{"formula": "NiV2S4 (001) surface", "sg": "No. 12", "case": "5.2 Å thin film", "xc": "HSEsol", "theoretical bandgap [eV]": 0.00}
{"formula": "HfZr2C3", "sg": "No. 139", "case": "P(C) (next to 4 Hf and 2 Zr), sublattice concentration 1/15", "xc": "HSE", "electronic DOS in a window of about ±0.4 eV centered on the Fermi energy [states/eV per atom]": 0.118}
{"formula": "InSb5Se4Te5", "sg": "No. 8", "case": "2D sheet, layer number N = 1", "xc": "r²SCAN+D3(BJ)", "m_h* (harmonic average over directions) [m_e]": 0.402}
{"formula": "Cd5HgSSe5", "sg": "No. 146", "case": "neutral Cd(i), 24-atom cell, μ_i = μ_i(pure element)", "xc": "r²SCAN+D4", "remark": "doubtful: it includes the strain energy of another functional's geometry", "defect formation enthalpy ΔH_f [eV]": 0.49}
{"formula": "TaRhP", "sg": "Pnma", "case": "(010) surface, 7.5 Å film", "xc": "r²SCAN", "theoretical bandgap [eV]": 0.00, "measured": "bulk TaRhP (C37 (Co2Si type), Pnma): band gap = 0 eV (a metal, no gap)"}
{"formula": "Ti2WNi", "sg": "No. 123", "xc": "GGA-PBEsol", "electronic DOS in a window of about ±0.2 eV centered on the Fermi energy [states/eV per atom]": 0.927, "Fermi velocity averaged over the Fermi surface [10⁵ m/s]": 3.158, "polycrystalline shear modulus in the Voigt-Reuss-Hill approximation [GPa]": 62.45, "VRH Young's modulus [GPa]": 168.3, "c11 [GPa]": 261.2, "c12 [GPa]": 175.3}
{"formula": "IrBiS (100) surface", "sg": "No. 29", "case": "12.3 Å thin film", "xc": "r²SCAN+rVV10+SOC", "E_vac − E_VBM [eV]": 4.65}
{"formula": "RaCoO6At", "sg": "No. 149", "xc": "r²SCAN+rVV10", "theoretical bandgap [eV]": 0.87}